Calculated properties

bare Mo(110), surface Mo atom (bonded to 10 Mo, and to 2 Cl and W of the adsorbate; 0.3 Å above the adsorbate-free surface's top heavy atom; one of 2 alike) beside reacted WCl5 (split into ClW (on Mo) and 4 × Cl (on Mo)), coverage 0.89 per nm² / RPBE ΔSCF on r2SCAN+rVV10 geometries (remark: its lab check passed, but had no case like this; other products may be lower) / E_B(Mo 3d5/2) (E_F = 0, calibrated to one experimental line): 227.87 eV / XPS chemical shift of Mo 3d5/2 from the substrate component: -0.02 eV